{"compound": "Ag2 Pt1 Sr1", "space_group": "Cmcm, orthorhombic", "method": "v2-sregTM", "density of states within about 0.2 eV of the Fermi energy [states/eV per atom]": 0.332}
{"compound": "Ga1 Mg1", "space_group": "C2/m, monoclinic", "system": "+1.6% uniaxial strain along [001]", "method": "LAK", "remark": "doubtful: the cells may differ in a second way, such as a distortion that only some of them made, so their differences needn't come from the stated change", "density of states within about 0.2 eV of the Fermi energy [states/eV per atom]": 0.347, "Fermi velocity averaged over the Fermi surface [10⁵ m/s]": 11.06}
{"compound": "trimanganese silicide", "space_group": "Pm-3n, cubic", "system": "spins alternating (111) planes", "experiment": "Mn3Si (D0_3, Fm-3m): ordered moment = 0.19 μB (for Mn, 4.2 K, B/D sites)", "method": "r²SCAN", "density of states within about 0.2 eV of the Fermi energy [states/eV per atom]": 0.903, "largest local magnetic moment (spin contribution) [Bohr magnetons]": 1.943}
{"compound": "Co1 Fe2", "space_group": "P-3m1, trigonal", "system": "+2.4% biaxial strain in the (0001) plane", "method": "HSE", "density of states within about 0.2 eV of the Fermi energy [states/eV per atom]": 0.334, "spin polarisation in the vicinity of the Fermi level [%]": -33.42, "largest local magnetic moment (spin contribution) [Bohr magnetons]": 3.047}
{"compound": "Pd5 Ti3", "space_group": "P4/mmm, tetragonal", "system": "at 20 GPa", "method": "rev-vdW-DF2", "density of states within about 0.2 eV of the Fermi energy [states/eV per atom]": 0.640}
{"compound": "Ca1 Mn1 P2 Rh1", "space_group": "I-4m2, tetragonal", "method": "DFT-LDA", "density of states within about 0.2 eV of the Fermi energy [states/eV per atom]": 0.427}
{"compound": "zirconium monotelluride", "space_group": "P-6m2, hexagonal", "method": "GGA-PBEsol", "density of states within about 0.2 eV of the Fermi energy [states/eV per atom]": 0.156, "Fermi velocity averaged over the Fermi surface [10⁵ m/s]": 2.891}
{"compound": "Mo2 S3 Se3 Ta1", "space_group": "Cm, monoclinic", "system": "+0.5% biaxial strain in the (001) plane", "method": "DFT-LDA", "density of states within about 0.2 eV of the Fermi energy [states/eV per atom]": 0.353}